1. Co2FeAl in Fm-3m, In substituting for Co, 1 in 16: GGA-PBEsol a-axis length 5.687 Å, mean dopant–neighbour distance over the 8 closest atoms 2.585 Å, per-atom volume change ΔV/V0 3.348 %
2. Pd2 Sc3 in P4/mbm, (100) face, film thickness 3.6 Å: r²SCAN mean distance to the closest neighbouring atom 2.608 Å, film thickness (nucleus to nucleus) 2.349 Å, shortest nearest-neighbor distance 2.577 Å
3. Co1 Fe5 Mn1 Ni1 in Immm, Ni_Co^{×}, supercell of 32 atoms: optPBE-vdW density of states within about 0.4 eV of the Fermi energy 1.191 states/eV per atom, near-EF spin polarization -14.32 %, total spin magnetic moment of the cell 67.35 μB, maximum site-projected spin moment 2.526 μB
4. Al1 Au10 Ca2 Ga1 in P-4m2: revTPSS density of states within about 0.4 eV of the Fermi energy 0.348 states/eV per atom
5. Ir1 Rh1 Sn1 Zn1 in F-43m, (110) face, film thickness 4.4 Å: HSE E_vac − EF 4.77 eV
6. Hg1 S5 Se1 Zn5 in P3m1, P_S (site 5 of 5), on 1 of 20 sublattice sites: GGA-PBEsol substitution energy E_sub 2.22 eV
7. Ba1 Ga2 Pt1 in R-3m: r²SCAN+SOC atomic volume 24.1 Å^3/atom
8. As1 Ca1 P1 Pd2 in I4mm, (100) face, film thickness 6.3 Å: GGA-PBEsol γ_surf 1.01 J/m2
9. ordered Rb0.5Na2.5As in Immm, V_Na^{×} (2-fold site), supercell of 32 atoms: r²SCAN average displacement of first-nearest-neighbor atoms away from the defect site 0.106 Å, greatest distance moved by any host atom 0.115 Å
10. tungsten tetraboride in P63/mmc, (10-10) face, film thickness 10.2 Å: r²SCAN calculated VBM–CBM gap 0.00 eV
11. Cu3 Ga2 Sc1 in P63/mmc, (10-10) face, film thickness 10.7 Å: GGA-PBEsol γ_surf 1.62 J/m2
12. S2 Se2 Sn1 V1 in P2/m, free-standing 2D crystal, 2-layer stack: PBEsol+SOC (remark: doubtful: the cells may differ in a second way, such as a distortion that only some of them made, so their differences needn't come from the stated change) net spin moment 0.13 μ_B/atom
13. Ca1 O3 in Aea2, (010) face, film thickness 9.1 Å: optB88-vdW CBM depth below vacuum 2.14 eV
14. Nb2Mo2WAl in Cm: PET-OMat-S (machine-learned potential) enthalpy of formation -0.06 eV per atom
15. V2AlN in R-3m: r²SCAN density of states within about 0.4 eV of the Fermi energy 0.913 states/eV per atom
16. AISe in R-3m, Pt_Ag, on 1 of 7 sublattice sites: PET-OMat-S (machine-learned potential) substitution energy E_sub 0.40 eV